Computed values

Calculations on Bi incorporated on the Ti sublattice (Bi_Ti) in L12 TiRh3 (25% Bi) with PBEsol+SOC yield a density of states within about 0.4 eV of the Fermi level of 0.830 states/eV per atom.